PET-OMAD-S (machine-learned potential) gives SrYGa (space group I4/mmm) a softest optical mode frequency at q = 0 (negative if unstable) of 60.30 cm-1.
r2SCAN predicts that Zr5Ni3 (space group P4/mmm) has a softest optical mode frequency at q = 0 (negative if unstable) of 49.64 cm-1.
HSE06 gives ordered Cs0.5K0.5NaTe (space group P4mm) (+2.4% biaxial strain in the (110) plane) a softest optical mode frequency at q = 0 (negative if unstable) of 43.86 cm-1.
PET-OMat-S (machine-learned potential) predicts that TiCo2Ge (space group Fm-3m) (+2% biaxial strain in the (110) plane, other dimensions held) has a softest optical mode frequency at q = 0 (negative if unstable) of 179.6 cm-1.
HSEsol predicts that tetragonal SrCuO2 (+0.75% uniaxial strain along [100]) has a softest optical mode frequency at q = 0 (negative if unstable) of 157.5 cm-1.
MACE-MPA-0 (machine-learned potential) predicts that Mn2AlB2 MAB phase (+3% biaxial strain in the (001) plane) has a softest optical mode frequency at q = 0 (negative if unstable) of 177.7 cm-1.
PET-MAD-S 1.6 (machine-learned potential) predicts that Ca4Cu3AuGa2 (space group Cm) (+2% biaxial strain in the (001) plane, other dimensions held) has a softest optical mode frequency at q = 0 (negative if unstable) of 56.16 cm-1.
PBEsol gives CoNiZnSi (space group F-43m) a softest optical mode frequency at q = 0 (negative if unstable) of 192.0 cm-1.
HISS gives WPt3 (space group Pm-3m) a softest optical mode frequency at q = 0 (negative if unstable) of 99.91 cm-1.
SOGGA predicts that W2IrPt (space group P4/mmm) has a softest optical mode frequency at q = 0 (negative if unstable) of 102.1 cm-1.
r2SCAN predicts that RuAsSe (space group P21/c) has a softest optical mode frequency at q = 0 (negative if unstable) of 120.4 cm-1.
r2SCAN+D3(BJ) gives MgOCl (space group C2/m) a softest optical mode frequency at q = 0 (negative if unstable) of -158.4 cm-1.
MACE-MPA-0 (machine-learned potential) predicts that L10 CoPt (space group P4/mmm) has a softest optical mode frequency at q = 0 (negative if unstable) of 146.8 cm-1.
r2SCAN+D3(BJ) predicts that ordered AuBr0.5I0.5 (space group P-421m) (-0.5% uniaxial strain along [110]) has a softest optical mode frequency at q = 0 (negative if unstable) of 19.24 cm-1.
rVV10 gives Sn5SiAs6 (space group Cm) a softest optical mode frequency at q = 0 (negative if unstable) of 41.55 cm-1.
PBEsol gives wurtzite MgTe (space group P63mc) (+0.75% biaxial strain in the (0001) plane) a softest optical mode frequency at q = 0 (negative if unstable) of 37.02 cm-1, a directionally averaged lattice thermal conductivity κ_L at 300 K of 8.938 W/m-K, a phonon thermal conductivity κ_ph in the plane normal to c at 300 K of 8.486 W/m-K, a c-axis κ_lat at 300 K of 9.841 W/m-K and an average lattice thermal conductivity of the isotopically pure crystal at 300 K of 9.194 W/m-K.
r2SCAN predicts that KRbAl2Te4 (space group P2/m) has a softest optical mode frequency at q = 0 (negative if unstable) of 28.15 cm-1, an average electronic part of the relative permittivity of 4.654 and a directionally averaged long-wavelength refractive index of 2.157.
BEEF-vdW predicts that ordered RbCd0.5Zn0.5As (space group P-6m2) has a softest optical mode frequency at q = 0 (negative if unstable) of 32.32 cm-1.
r2SCAN gives SrPb2SnTe4 (space group P4/mmm) a softest optical mode frequency at q = 0 (negative if unstable) of -50.13 cm-1.
PET-OMat-S (machine-learned potential) predicts that ordered Si0.3Ge0.7 (space group R3m) (+2% biaxial strain in the (0001) plane) has a softest optical mode frequency at q = 0 (negative if unstable) of 48.32 cm-1.
SevenNet-0 (machine-learned potential) gives ordered InAs0.25P0.75 (space group Cm) (on the lattice of In4SbP3) a softest optical mode frequency at q = 0 (negative if unstable) of 54.08 cm-1.
PBEsol gives ScZnGaAl (space group Pmmm) a softest optical mode frequency at q = 0 (negative if unstable) of 127.3 cm-1, a dimensionless electron–phonon coupling λ_el-ph of 0.221 and a mean free path l_e of conduction electrons at 300 K of 16.72 nm.
MACE-MPA-0 (machine-learned potential) gives AgGaAl5 (space group P4/mmm) a softest optical mode frequency at q = 0 (negative if unstable) of 75.34 cm-1.
PBEsol gives SrCaO2 (space group P4/mmm) a softest optical mode frequency at q = 0 (negative if unstable) of 135.0 cm-1, a directionally averaged lattice thermal conductivity κ_L at 300 K of 6.246 W/m-K, a phonon thermal conductivity κ_ph in the plane normal to c at 300 K of 6.338 W/m-K, a c-axis κ_lat at 300 K of 6.062 W/m-K and an average lattice thermal conductivity of the isotopically pure crystal at 300 K of 6.270 W/m-K.
GFN1-xTB (tight binding) predicts that InP (+1.8% shear strain between [001] and [110]) has a softest optical mode frequency at q = 0 (negative if unstable) of 331.2 cm-1.
SevenNet-l3i5 (machine-learned potential) predicts that Zr2N2O (space group I4/mmm) has a softest optical mode frequency at q = 0 (negative if unstable) of 157.8 cm-1.
HSE06 gives MgIn2SnAs4 (space group I-42m) (+0.5% biaxial strain in the (001) plane) a softest optical mode frequency at q = 0 (negative if unstable) of 62.87 cm-1.
PET-OMat-S (machine-learned potential) predicts that ordered Mg0.2Cd0.8S0.4Se0.6 (space group R3m) has a softest optical mode frequency at q = 0 (negative if unstable) of 25.82 cm-1, a directionally averaged lattice thermal conductivity κ_L at 300 K of 5.833 W/m-K, a phonon thermal conductivity κ_ph in the plane normal to c at 300 K of 6.297 W/m-K and an average lattice thermal conductivity of the isotopically pure crystal at 300 K of 5.956 W/m-K.
r2SCAN gives HgPb3S3Se (space group R3m) a softest optical mode frequency at q = 0 (negative if unstable) of 15.47 cm-1.
optB88-vdW gives Sr2PCl (space group R-3m) a softest optical mode frequency at q = 0 (negative if unstable) of 98.01 cm-1.
PET-OMat-S (machine-learned potential) predicts that MoNbV4 (space group F-43m) has a softest optical mode frequency at q = 0 (negative if unstable) of 192.4 cm-1.
PBEsol predicts that BaAl2Se2Te2 (space group Cccm) (-2% uniaxial strain along [100]) has a softest optical mode frequency at q = 0 (negative if unstable) of 24.67 cm-1, an average electronic part of the relative permittivity of 6.395 and a directionally averaged long-wavelength refractive index of 2.529.